Relaxed structures from a DFT study of Pt on Se's site in free-standing monolayer 2H-WSe2

They can include metastable forms and reference structures, such as a clean host or a free molecule. Learned potentials proposed many of the starting structures, and made any amorphous part.

A slab (PtSe71W36, charge +1, net moment 1 μB), relaxed in HSE06:
108
Lattice="19.7233 0 0 -9.8616 17.0809 0 0 0 19" pbc="T T F"
Se 0 1.9 7.795
Se 3.294 1.904 7.777
Se 6.574 1.9 7.814
Se 9.862 1.901 7.818
Se 13.149 1.9 7.814
Se 16.429 1.905 7.777
Se -1.651 4.74 7.782
Se 1.651 4.741 7.782
Se 4.933 4.748 7.815
Se 8.221 4.745 7.82
Se 11.502 4.745 7.82
Se 14.791 4.748 7.815
Se -3.292 7.589 7.815
Se 0 7.59 7.814
Se 3.292 7.589 7.815
Se 6.574 7.592 7.821
Se 9.862 7.594 7.822
Se 13.15 7.592 7.821
Se -4.932 10.44 7.82
Se -1.643 10.436 7.818
Se 1.643 10.436 7.818
Se 4.933 10.44 7.82
Se 8.22 10.437 7.821
Se 11.503 10.437 7.821
Se -6.575 13.281 7.814
Se -3.29 13.283 7.816
Se 0 13.286 7.817
Se 3.29 13.283 7.816
Se 6.576 13.282 7.814
Se 9.862 13.285 7.816
Se -8.228 16.123 7.781
Se -4.934 16.135 7.812
Se -1.642 16.131 7.815
Se 1.642 16.131 7.815
Se 4.934 16.135 7.812
Se 8.228 16.123 7.78
W 1.66 2.847 9.433
W 18.064 2.847 9.433
W 9.861 17.074 9.435
W 3.264 0.011 9.458
W 6.575 0.002 9.475
W 9.862 0.003 9.479
W 13.149 0.001 9.475
W 16.46 0.012 9.458
W 4.921 2.846 9.471
W 8.215 2.845 9.481
W 11.509 2.846 9.481
W 14.802 2.846 9.471
W -3.277 5.686 9.472
W 0 5.673 9.461
W 3.278 5.685 9.472
W 6.577 5.691 9.481
W 9.862 5.697 9.484
W 13.147 5.691 9.481
W -4.929 8.542 9.482
W -1.647 8.533 9.477
W 1.648 8.533 9.477
W 4.929 8.542 9.482
W 8.217 8.539 9.485
W 11.507 8.54 9.485
W -3.285 11.385 9.481
W 0 11.389 9.479
W 3.286 11.385 9.481
W 6.578 11.388 9.482
W 9.862 11.39 9.482
W 13.146 11.388 9.482
W -8.216 14.243 9.472
W -4.936 14.237 9.475
W -1.647 14.233 9.479
W 1.647 14.233 9.478
W 4.936 14.237 9.475
W 8.216 14.242 9.471
Se 3.254 1.894 11.125
Se 6.563 1.897 11.138
Se 9.862 1.899 11.143
Se 13.161 1.897 11.138
Se 16.469 1.894 11.124
Se -1.621 4.708 11.124
Se 1.622 4.708 11.124
Se 4.925 4.742 11.136
Se 8.218 4.742 11.145
Se 11.505 4.742 11.145
Se 14.799 4.742 11.136
Se -3.285 7.58 11.14
Se 0 7.575 11.13
Se 3.285 7.58 11.14
Se 6.571 7.589 11.145
Se 9.862 7.594 11.148
Se 13.152 7.589 11.145
Se -4.93 10.441 11.145
Se -1.641 10.432 11.141
Se 1.641 10.433 11.141
Se 4.931 10.441 11.145
Se 8.22 10.44 11.146
Se 11.504 10.44 11.146
Se -6.579 13.293 11.14
Se -3.293 13.287 11.14
Se 0 13.287 11.141
Se 3.293 13.287 11.14
Se 6.579 13.294 11.14
Se 9.862 13.296 11.136
Se -4.947 16.143 11.126
Se -1.646 16.132 11.14
Se 1.646 16.133 11.14
Se 4.947 16.143 11.126
Se -8.238 16.166 11.124
Se 8.238 16.165 11.124
Pt 0.001 1.911 11.223
